Simulation summary

crystal & symmetry & system & method & nuclear quadrupole splitting of Au [mm/s] & zz component of the Au electric-field-gradient tensor in its principal axis system [×10²¹ V/m²] & Au quadrupolar asymmetry parameter ηQ \\
\hline
orthorhombic PbGdAuTe3 & Cmcm & Au-197 Mossbauer data & r²SCAN+rVV10 & 0.68 & 5.85 & 0.75 \\